First-principles data

When rock-salt TiN (Fm-3m) (+2.4% biaxial strain in the (111) plane) is calculated with HISS, the electronic density of states near the Fermi level (within about 0.2 eV) is 0.319 states/eV per atom, the Fermi-surface average of vF is 9.252 10⁵ m/s, the strain energy is 21.69 meV per atom and the mean in-plane normal stress in the tension-positive convention is 15.04 GPa.
We ran SevenNet-0 (machine-learned potential) on the potassium lead zirconium telluride K2PbZrTe4 (No. 10) and found that its mean atomic volume is 36 Å3/atom.
When the indium aluminum arsenide In3AlAs4 (No. 25) is calculated with GW (G0W0 from HSE06), the calculated Eg (direct) is 1.001 eV.
We ran GW (G0W0 from r2SCAN) on the barium gold arsenide Ba2AuAs (No. 225) and found that its calculated energy band gap is 1.0 eV.
We ran SevenNet-0 (machine-learned potential) on the rubidium mercury scandium fluoride RbHgScF6 (No. 149) and found that its elastic constant C44 is 9.19 GPa, its Poisson's ratio from the Hill-averaged bulk and shear moduli is 0.331, its vL (polycrystal) is 2.969 km/s, its polycrystalline transverse sound velocity is 1.492 km/s and its elastic-constant Debye temperature TD is 182.8 K.
When C1 P1 Sc2 (No. 166) (lattice parameters set to Sc2PO values) is calculated with optB88-vdW, the electronic density of states near the Fermi level (within about 0.2 eV) is 0.550 states/eV per atom and the Fermi-surface average of vF is 4.857 10⁵ m/s.
When the Ta-V-Ni compound Ta2V3Ni (No. 166) is calculated with optB88-vdW, the electronic density of states near the Fermi level (within about 0.2 eV) is 1.176 states/eV per atom.
We ran r²SCAN on Ba1 O6 Sn1 Te1 (No. 188) and found that its static dielectric constant ε0 is 9.